Compound; Space group; Case; Method; Remark; Result
gaseous WO2(NH2)2; -; name: diamidodioxotungsten; ωB97X-D3(BJ); -; "Hirshfeld charge on the W atom 0.82 e; Hirshfeld charge on each O atom -0.36 e; Hirshfeld charge on each amido ligand -0.05 e"
Ru; P63/mmc; free-standing 1.07 nm thick (0001) film, 5 atomic layers; PBEsol + non-self-consistent spin-orbit coupling on rescaled r²SCAN geometries; -; density of states at the Fermi level 1.18 states/(eV atom)
a-In-Zn-O (cation ratio In:Zn = 1:5); -; "O atom (bonded to 1 In and 3 Zn; 3.91 Å from the defect) at interstitial H (charge -1; as a hydroxyl; nearest metals Zn at 2.3 Å, Zn at 2.3 Å, In at 2.5 Å, Zn at 2.6 Å and Zn at 2.6 Å)"; HSE06 on r²SCAN geometries; "such values missed their lab check; a learned potential made the glass; it may ionize in a larger cell; metals trap two of the electrons, and in HSE06 such forms are almost never as stable as charge +1; includes a lasting rearrangement of the glass; the sign means little, as η is near 1"; quadrupole coupling C_Q of ¹⁷O -1.50 MHz
anatase TiO2 with 1 Lu for Ti and 1 interstitial H in 8 formula units; -; lowest arrangement found, stress-free, space group Cm, the ideal anatase cell's axes a ≤ b, single domain at 0 K and fixed strain; LDA; the same calculation in r2SCAN+rVV10 missed its lab check; "mean static permittivity 40.3; static permittivity along a 40.6; static permittivity along b 57.5; static permittivity along c 23.0"
gas-phase reaction Si(vinyl)(OMe)3 → SiH(OMe)3 + C2H2; -; -; transition-state theory on r²SCAN-D4//PBE0-D3(BJ); not checked against measurements; "log10 of the high-pressure rate constant in s⁻¹ (200 °C) -27.7; log10 of the high-pressure rate constant in s⁻¹ (300 °C) -20.5; log10 of the high-pressure rate constant in s⁻¹ (400 °C) -15.4"
pseudomorphic Pt on bare Ta-terminated theta-TaN(0001); -; 2 monolayers; r²SCAN+rVV10; the slab's magnetism may be an artefact; "work function 5.82 eV; shortest distance from the first layer to substrate Ta 2.70 Å; Bader charge per atom of the first layer -0.49 e; magnitude of the top layer's Hirshfeld spin moment per atom 0.00 μB; top layer's d-band centre relative to the Fermi level -1.83 eV"
O vacancy with one H inside, in amorphous GaZnO (cation ratio Ga:Zn = 1:5); -; charge +1, with H bonded to Ga at 1.60 Å, Zn at 1.93 Å, and 2.77 Å from the nearest O; r2SCAN; "a learned potential made the glass; this method's wavenumbers just missed their lab check"; "highest harmonic wavenumber of H 1696 cm-1; Bader charge of H -0.42 e"
CH₃NC* → CH₃* + CN* on the Mo/N-terminated β-Mo₂N(001) surface; -; -; optB88-vdW//rev-vdW-DF2; the same calculation in rev-vdW-DF2 missed its lab check; activation barrier from the adsorbed reactant 1.29 eV
InGaZnO₄ (amorphous, bare surface); -; "C atom (bonded to 3 H and N; C-N 1.48 Å) of intact adsorbed (3-dimethylaminopropyl)dimethylindium, coverage 0.86 per nm²"; r²SCAN+rVV10; "one small patch, and a learned potential made the glass; partly dissociated, with a bond stretched by over 18%; at best metastable, as a reacted form is lower"; "shortest bond length C-H 1.09 Å; longest bond length C-H 1.10 Å; height above the adsorbate-free surface's top heavy atom 2.4 Å"
bare β-Si3N4(0001); -; C atom (bonded to 3 H and C) of intact adsorbed EtSH, coverage 0.67 per nm²; r²SCAN+rVV10; "the surface is metastable, as it has a lower form; at best metastable, as a reacted form is lower"; "bond length C-H 1.09 Å; bond length C-C 1.51 Å; height above the adsorbate-free surface's top heavy atom 3.0 Å"
TiN(111), with a full layer of O in the places of the next N, and H on one O in three; -; "F atom (in F2N; bonded to N; accepting an H bond from O) of reacted NF3 (split into F2N (on Ti) and F (on Ti)), coverage 1.08 per nm²"; RPBE ΔSCF on r²SCAN+rVV10 geometries; "its lab check passed, but had no case like this; an idealized termination; other products may be lower"; core-level F 1s binding energy (from the Fermi level, calibrated to one measured line) 686.34 eV
freestanding AlN thin film with (101̄0) orientation and 6 cation layers derived from the wurtzite structure (P63mc); -; 2×1 cell, with 1 H2O taken up on each face per 31 Å² cell; one-shot HSE06 on r²SCAN+rVV10 orbitals and geometries; "not checked against measurements; sensitive to the arrangement of H; the k-mesh can miss a band edge"; electron affinity (from the bulk band edge, mean of both faces) -0.29 eV
HfP2; Pnma; r2SCAN structure, axes b < a < c; LAK; -; mean Fermi velocity 5.05 ×10⁵ m/s
gas-phase reaction CH3C(CH2)OH → CH3CCH + H2O; -; -; ωB97M(2)//PBE0-D3(BJ); the same calculation in ωB97M-V missed its lab check on main-group barriers; activation enthalpy at 298 K (one step) 330.8 kJ/mol
amorphous In-Ga-Zn oxide (In:Ga:Zn = 4:1:1); -; O atom (bonded to 2 In, 1 Ga and 1 Zn at 1.96 to 2.10 Å), defect-free, quenched sample 4; r2SCAN; "such values missed their lab check; a learned potential made the glass"; "quadrupole coupling C_Q of ¹⁷O -2.24 MHz; field-gradient asymmetry η 0.30"
gaseous GaMe2(NSi2H6); -; name: (disilylamido)dimethylgallium; binary-encounter-Bethe (BEB) theory on Hartree-Fock orbitals with an ωB97M-V threshold; not checked against measurements; "total electron-impact ionization cross section at 70 eV 18.6 Å²; total electron-impact ionization cross section at 100 eV 17.9 Å²; total electron-impact ionization cross section at 200 eV 14.0 Å²; total electron-impact ionization cross section at 500 eV 8.25 Å²; total electron-impact ionization cross section at 1000 eV 5.05 Å²"